DFT results

Q: What does DFT-r2SCAN give for a Ga atom (bonded to 5 O; 3.71 Å from the defect) at an O vacancy holding one H (charge +1; as H on metal; the missing O was bonded to 3 Ga; nearest metals Ga at 2.0 Å, Ga at 2.1 Å, Ga at 2.2 Å, In at 3.5 Å and In at 3.7 Å) in amorphous In-Ga-O with In:Ga = 1:5 (remark: such values missed their lab check; a learned potential made the glass)?
A: The ⁷¹Ga quadrupole coupling C_Q (eQV_zz/h) is 13.2 MHz and the electric field gradient asymmetry parameter is 0.64.